First-principles data

GeSiO4 (Cmmm) (under +2% of biaxial strain in the (001) plane ({001} on the underlying tetragonal axes)) was studied in PBE0@PBE, where its theoretical widest gap near the Fermi level equals 5.566 eV and its theoretical gap between filled and empty levels equals 5.566 eV.
Within PBEsol, a (10-11) slab of AgAl4 (R-3m) (7.5 Å film) (remark: doubtful) is found to have a density of states within about 0.2 eV of the Fermi level of 0.313 states/eV per atom.
A (100) slab of VCoSi (Pnma) (8.9 Å film) was studied in PBEsol (remark: doubtful: it includes the strain energy of another functional's geometry), where its surface energy equals 3.53 J/m2.
Substitutional Si on the In site (Si(In)) (site 2 of 4) in In2GaSb3 (P3m1) (8.33% Si) was studied in PBE, where its lattice constant a equals 4.589 Å, its lattice constant c equals 22.23 Å, its mean distance from the doped site to its 4 nearest neighbours equals 2.652 Å and its change in volume per atom equals -0.812 %.